HfSiO4 (space group I41/amd) | PBE0 | calculated smallest direct band-gap energy E_g,dir: 8.39 eV | calculated E_g^SOC: 8.01 eV | calculated density: 6.94 g cm⁻³ | E_hull (compound itself excluded from the hull): -24 meV atom⁻¹; vs expt.: density = 6.97 g/cm³ (hafnon (zircon type)); HfSiO4 (amorphous): band gap = 6.0 eV
NbVMn6 (space group P4/mmm, #123), (101) face | DFT-r2SCAN | E_surf: 2.00 J/m^2